Simulation summary

crystal & case & theory & remark & nearest-neighbour distance from the molecule's C to surface Ru [angstrom] & elevation of the precursor's Ru above the highest non-hydrogen atom of the undisturbed layer [angstrom] & sum of the Bader net atomic charges over the adsorbed molecule [e] \\
\hline
bare ruthenium(0001) & tricarbonyl(trimethylenemethane)ruthenium adsorbed on a full inhibitor layer of trichloro(propyl)silane (bound by Si(nPr)Cl3 → SiC3H7Cl* + 2 Cl*; 1.3 per nm²), 1.57 nm² surface unit cell & r²SCAN+rVV10 & the inhibitors move aside, over an unknown barrier & 2.40 & -1.6 & -0.06 \\